DFT results

ordered Ba0.2Sr0.8 (#166) by AM05 -> density of states within about 0.2 eV of the Fermi level 0.963 states/eV per atom, Drude plasma energy (mean over directions) 2.336 eV, Drude plasma energy (in the basal plane) 2.346 eV, Drude plasma energy (along c) 2.318 eV, resistivity times mean free path, ρλ (mean over directions) 32.56 10⁻¹⁶ Ω m², resistivity times mean free path, ρλ (in the basal plane) 31.97 10⁻¹⁶ Ω m²
HfSnSe2Te2 (P-3m1) by HSE06+D3(BJ) -> density of states within about 0.2 eV of the Fermi level 0.123 states/eV per atom, shear modulus (Hill average) 26.24 GPa, Young's modulus (Hill average) 64.71 GPa, elastic constant C11 104.9 GPa, elastic constant C12 26.38 GPa, elastic constant C13 17.53 GPa
TiCd2Sn (#123), cell parameters taken from TiAu2Sn by LAK -> density of states within about 0.2 eV of the Fermi level 0.354 states/eV per atom, mean Fermi velocity 5.610 10⁵ m/s
In2Al2N3Sb (#6), +1.5% (100) biaxial strain by HSE06 hybrid DFT -> density of states within about 0.2 eV of the Fermi level 0.077 states/eV per atom, energy relative to the unstrained cell 4.883 meV/atom, mean in-plane stress, positive in tension 3.175 GPa
Zr3IrRh2Zn3 (P-62m) by HSE06 hybrid DFT -> density of states within about 0.2 eV of the Fermi level 0.607 states/eV per atom
Mg2Pd2Sn (#71), cell parameters taken from Mg2Pd2Ga by optB88-vdW -> density of states within about 0.2 eV of the Fermi level 0.396 states/eV per atom
Ca2MgPd2 (#71) by HSE06 hybrid DFT -> density of states within about 0.2 eV of the Fermi level 0.349 states/eV per atom
VCo2Zn (#123) by DFT (PBEsol) -> density of states within about 0.2 eV of the Fermi level 1.239 states/eV per atom, mean Fermi velocity 1.630 10⁵ m/s
AuInSn (#216) by DFT-LDA -> density of states within about 0.2 eV of the Fermi level 0.331 states/eV per atom, mean Fermi velocity 10.85 10⁵ m/s, shear modulus (Hill average) 17.63 GPa, Young's modulus (Hill average) 49.43 GPa, elastic constant C11 108.9 GPa, elastic constant C12 71.24 GPa
LuTaP2 (#194) by r2SCAN meta-GGA -> density of states within about 0.2 eV of the Fermi level 0.053 states/eV per atom
Ni5SiAs (P4/mmm), +1% uniaxial strain along [001] by HSE06 hybrid DFT -> density of states within about 0.2 eV of the Fermi level 0.373 states/eV per atom, energy relative to the unstrained cell 0.396 meV/atom, uniaxial stress, positive in tension 1.202 GPa
PtNiSi (#216) by WC -> density of states within about 0.2 eV of the Fermi level 0.521 states/eV per atom, mean Fermi velocity 5.560 10⁵ m/s
ScNiGa (#194) by TPSS -> density of states within about 0.2 eV of the Fermi level 0.516 states/eV per atom
LiAg2Ge (#225) by r2SCAN-L -> density of states within about 0.2 eV of the Fermi level 0.255 states/eV per atom, mean Fermi velocity 9.938 10⁵ m/s
Ni3In2Sn (#191) by SCAN+rVV10 -> density of states within about 0.2 eV of the Fermi level 0.516 states/eV per atom
Mg2La2Pd (#139), +1.5% (001) biaxial strain by HSE06 hybrid DFT (remark: doubtful) -> density of states within about 0.2 eV of the Fermi level 0.631 states/eV per atom
ZnMnP (#129) by r2SCAN+rVV10 -> density of states within about 0.2 eV of the Fermi level 0.405 states/eV per atom, spin polarisation near the Fermi level 57.29 %, largest spin moment on one atom 2.502 μB
SrLa2Ga3 (#123) by PBEsol+SOC -> density of states within about 0.2 eV of the Fermi level 0.693 states/eV per atom
In3BN2P2 (#115), -0.75% (001) biaxial strain by DFT-LDA -> density of states within about 0.2 eV of the Fermi level 0.129 states/eV per atom
FeCoAl2 (#225) by DFT (PBEsol) -> density of states within about 0.2 eV of the Fermi level 0.922 states/eV per atom, mean Fermi velocity 2.899 10⁵ m/s, shear modulus (Hill average) 127.8 GPa, Young's modulus (Hill average) 314.6 GPa, elastic constant C11 325.9 GPa, elastic constant C12 129.3 GPa
V3Si (#123) by BEEF-vdW -> density of states within about 0.2 eV of the Fermi level 0.998 states/eV per atom, mean Fermi velocity 2.266 10⁵ m/s
Co2Sn2Ge (#164), cell parameters taken from Co2Al2Ge by DFT (PBEsol) -> density of states within about 0.2 eV of the Fermi level 0.335 states/eV per atom
ZrNbSe4 (#119), -1.5% strain applied along the [001] axis by r2SCAN meta-GGA -> density of states within about 0.2 eV of the Fermi level 0.459 states/eV per atom, Drude plasma energy (mean over directions) 2.624 eV, Drude plasma energy (in the basal plane) 2.955 eV, resistivity times mean free path, ρλ (mean over directions) 27.91 10⁻¹⁶ Ω m², resistivity times mean free path, ρλ (in the basal plane) 22.37 10⁻¹⁶ Ω m², resistivity times mean free path, ρλ (along c) 55.27 10⁻¹⁶ Ω m²
BaSbAs (Amm2), at 4.5 GPa by HSEsol (remark: doubtful) -> density of states within about 0.2 eV of the Fermi level 0.305 states/eV per atom
ε-Ti2N (#136) by vdW-DF-cx -> density of states within about 0.2 eV of the Fermi level 0.481 states/eV per atom
BaOsO3 (#221) by DFT (PBEsol) -> density of states within about 0.2 eV of the Fermi level 0.822 states/eV per atom
VSi2 (#70), (100) in-plane biaxial strain of -1.5%, no out-of-plane cell relaxation by r2SCAN+rVV10 -> density of states within about 0.2 eV of the Fermi level 0.429 states/eV per atom, energy relative to the unstrained cell 8.831 meV/atom, mean in-plane stress, positive in tension -7.885 GPa
Nb2CuSi2 (#71) by DFT (PBEsol) -> density of states within about 0.2 eV of the Fermi level 0.449 states/eV per atom, shear modulus (Hill average) 109.9 GPa, Young's modulus (Hill average) 278.3 GPa, Drude plasma energy (mean over directions) 4.124 eV, resistivity times mean free path, ρλ (mean over directions) 14.08 10⁻¹⁶ Ω m², Poisson's ratio (Hill average) 0.267
Y3Zr (#221) by DFT (PBEsol) -> density of states within about 0.2 eV of the Fermi level 1.305 states/eV per atom, mean Fermi velocity 3.060 10⁵ m/s, Drude plasma energy (mean over directions) 3.455 eV, resistivity times mean free path, ρλ (mean over directions) 14.39 10⁻¹⁶ Ω m²
Zr2As2S (#139) by mTASK -> density of states within about 0.2 eV of the Fermi level 0.135 states/eV per atom
CuAuZnPbSe4 (I-4), on the lattice of CuAuZnGeSe4 by r2SCAN meta-GGA -> density of states within about 0.2 eV of the Fermi level 0.242 states/eV per atom
ScCu5S (#123), cell parameters taken from ScPd5S by r2SCAN meta-GGA -> density of states within about 0.2 eV of the Fermi level 0.493 states/eV per atom